Calculated properties

r²SCAN run on orthorhombic calcium metatantalate finished: mean phonon frequency (Ca) = 204 cm-1, mean phonon frequency (Ta) = 179 cm-1, mean phonon frequency (O) = 456 cm-1
r²SCAN run on MgTiNi2Sb2 in I-42d, #122 finished: mean longitudinal polar phonon = 32 meV
HSE06 + spin-orbit coupling run on Cs2Ni3Se4 in Fmmm, #69, p-type conduction finished: Seebeck coefficient at 600 K (doping 1e+18 per cm³) = 672 μV/K, Seebeck coefficient at 600 K (doping 1e+19 per cm³) = 474 μV/K, Seebeck coefficient at 600 K (doping 1e+20 per cm³) = 276 μV/K, Seebeck coefficient at 600 K (doping 1e+21 per cm³) = 88 μV/K
HSE06 + spin-orbit coupling run on ZrP2O7 in Pa-3, holes (remark: The holes are so heavy that they may hop rather than move in bands, which the calculation assumes) finished: Seebeck coefficient at 900 K (doping 1e+18 per cm³) = 859 μV/K, Seebeck coefficient at 900 K (doping 1e+19 per cm³) = 660 μV/K, Seebeck coefficient at 900 K (doping 1e+20 per cm³) = 462 μV/K, Seebeck coefficient at 900 K (doping 1e+21 per cm³) = 265 μV/K
r2SCAN + spin-orbit coupling run on La2MgPtO6 in R-3, electrons finished: Seebeck coefficient at 600 K (doping 1e+18 per cm³) = -748 μV/K, Seebeck coefficient at 600 K (doping 1e+19 per cm³) = -550 μV/K, Seebeck coefficient at 600 K (doping 1e+20 per cm³) = -352 μV/K, Seebeck coefficient at 600 K (doping 1e+21 per cm³) = -163 μV/K
r²SCAN run on MgRhF6 in R-3 (remark: without LO-TO splitting) finished: highest zone-center phonon = 629 cm⁻¹
HSE06 + spin-orbit coupling run on CaLa2Te4 in I-42d, #122, p-type conduction finished: Seebeck coefficient at 600 K (doping 1e+18 per cm³) = 565 μV/K, Seebeck coefficient at 600 K (doping 1e+19 per cm³) = 369 μV/K, Seebeck coefficient at 600 K (doping 1e+20 per cm³) = 192 μV/K, Seebeck coefficient at 600 K (doping 1e+21 per cm³) = 75 μV/K
r2SCAN+rVV10 run on PdSiSe3 in C2/m, #12, at 600 K finished: lattice thermal conductivity within one 100 nm grain (a) = 0.39 W/(m K), lattice thermal conductivity within one 100 nm grain (b) = 8.4 W/(m K), lattice thermal conductivity within one 100 nm grain (c) = 0.48 W/(m K)